Computed values

According to r²SCAN, Li2ThPt2 [R-3m] has a phonon-limited resistivity at 300 K along the most conductive direction (r2SCAN) of 14.39 μΩ cm, a resistivity ratio of the least conductive to the most conductive direction at the r2SCAN level of 1.81, a phonon-limited resistivity at 77 K from the Ziman formula (r2SCAN) of 4.05 μΩ cm, a temperature coefficient of the phonon-limited resistivity at 300 K in r2SCAN of 0.354 % per K, a Drude relaxation time at 300 K (r2SCAN) of 13.6 fs and an intraband plasma energy at the r2SCAN level of 4.18 eV.

According to r²SCAN, Al₆Pd₅ [No. 164] has a phonon-limited resistivity at 300 K along the most conductive direction (r2SCAN) of 10.55 μΩ cm, a resistivity ratio of the least conductive to the most conductive direction at the r2SCAN level of 1.56, a phonon-limited resistivity at 77 K from the Ziman formula (r2SCAN) of 2.06 μΩ cm, a temperature coefficient of resistivity (TCR) due to electron-phonon scattering at 300 K of 0.362 % per K, a Drude relaxation time at 300 K (r2SCAN) of 10.9 fs and an intraband plasma energy at the r2SCAN level of 6.12 eV.

According to r²SCAN, Rh₄Si₂Zn [No. 123] has a phonon-limited resistivity at 300 K along the most conductive direction (r2SCAN) of 4.77 μΩ cm.

At the r²SCAN level, ZrTi2O [Cmmm] shows a phonon-limited resistivity at 300 K along the most conductive direction (r2SCAN) of 20.73 μΩ cm.

At the r²SCAN level, Ti4NbN4 [I4/m] shows a phonon-limited resistivity at 300 K along the most conductive direction (r2SCAN) of 32.23 μΩ cm.

At the r²SCAN level, As₃Nd₄Te [No. 65] shows a phonon-limited resistivity at 300 K along the most conductive direction (r2SCAN) of 22.30 μΩ cm.

At the r²SCAN level, HfN₄Sc₅ [No. 12] shows a phonon-limited resistivity at 300 K along the most conductive direction (r2SCAN) of 19.51 μΩ cm.

According to r²SCAN, NiAs-type CuSn [No. 194] has a phonon-limited resistivity at 300 K along the most conductive direction (r2SCAN) of 5.43 μΩ cm.

According to r²SCAN, C15 Al₂Tb has a phonon-limited resistivity at 300 K along the most conductive direction (r2SCAN) of 44.67 μΩ cm.

At the r²SCAN level, Mo₄W₃ [No. 139] shows a phonon-limited resistivity at 300 K along the most conductive direction (r2SCAN) of 6.47 μΩ cm.

At the r²SCAN level, AsCoTa₄ [No. 97] shows a phonon-limited resistivity at 300 K along the most conductive direction (r2SCAN) of 65.18 μΩ cm.

According to r²SCAN, As₂BaCu₂ [No. 139] has a phonon-limited resistivity at 300 K along the most conductive direction (r2SCAN) of 40.60 μΩ cm, a resistivity ratio of the least conductive to the most conductive direction at the r2SCAN level of 2.23, a phonon-limited resistivity at 77 K from the Ziman formula (r2SCAN) of 10.77 μΩ cm, a temperature coefficient of the phonon-limited resistivity at 300 K in r2SCAN of 0.343 % per K, a Drude relaxation time at 300 K (r2SCAN) of 5.3 fs and an intraband plasma energy at the r2SCAN level of 4.31 eV.

According to r²SCAN, B₄Mo₃ [No. 71] has a phonon-limited resistivity at 300 K along the most conductive direction (r2SCAN) of 20.36 μΩ cm, a resistivity ratio of the least conductive to the most conductive direction at the r2SCAN level of 1.46, a phonon-limited resistivity at 77 K from the Ziman formula (r2SCAN) of 2.65 μΩ cm, a temperature coefficient of the phonon-limited resistivity at 300 K in r2SCAN of 0.405 % per K, a Drude relaxation time at 300 K (r2SCAN) of 5.5 fs and an intraband plasma energy at the r2SCAN level of 6.15 eV.

According to r²SCAN, Au₂Ga₂In [No. 194] has a phonon-limited resistivity at 300 K along the most conductive direction (r2SCAN) of 9.75 μΩ cm, a resistivity ratio of the least conductive to the most conductive direction at the r2SCAN level of 2.26, a phonon-limited resistivity at 77 K from the Ziman formula (r2SCAN) of 2.45 μΩ cm, a temperature coefficient of the phonon-limited resistivity at 300 K in r2SCAN of 0.346 % per K, a Drude relaxation time at 300 K (r2SCAN) of 9.4 fs and an intraband plasma energy at the r2SCAN level of 6.58 eV.

According to r²SCAN, TaGeSi [P3212] has a phonon-limited resistivity at 300 K along the most conductive direction (r2SCAN) of 36.76 μΩ cm.

At the r²SCAN level, C15 Al₂Ca shows a phonon-limited resistivity at 300 K along the most conductive direction (r2SCAN) of 10.13 μΩ cm.

According to r²SCAN, CGeV₃ [No. 63] has a phonon-limited resistivity at 300 K along the most conductive direction (r2SCAN) of 31.17 μΩ cm.

According to r²SCAN, Ag₃Li [No. 139] has a phonon-limited resistivity at 300 K along the most conductive direction (r2SCAN) of 3.58 μΩ cm.

At the r²SCAN level, La₂Rh [No. 62] shows a phonon-limited resistivity at 300 K along the most conductive direction (r2SCAN) of 92.85 μΩ cm, a resistivity ratio of the least conductive to the most conductive direction at the r2SCAN level of 1.27, a phonon-limited resistivity at 77 K from the Ziman formula (r2SCAN) of 24.33 μΩ cm, a temperature coefficient of the phonon-limited resistivity at 300 K in r2SCAN of 0.340 % per K, a Drude relaxation time at 300 K (r2SCAN) of 5.6 fs and an intraband plasma energy at the r2SCAN level of 2.85 eV.

At the r²SCAN level, GaNi₂Sc [No. 225] shows a phonon-limited resistivity at 300 K along the most conductive direction (r2SCAN) of 19.88 μΩ cm.

At the r²SCAN level, C₄TaV₅ [No. 12] shows a phonon-limited resistivity at 300 K along the most conductive direction (r2SCAN) of 45.67 μΩ cm.

At the r²SCAN level, Sc3AgS [Pnma] shows a phonon-limited resistivity at 300 K along the most conductive direction (r2SCAN) of 46.19 μΩ cm.

At the r²SCAN level, Sr2Pd3Bi5 [Cmc21] shows a phonon-limited resistivity at 300 K along the most conductive direction (r2SCAN) of 129.10 μΩ cm.

At the r²SCAN level, Pd₄Y₃ [No. 148] shows a phonon-limited resistivity at 300 K along the most conductive direction (r2SCAN) of 30.66 μΩ cm.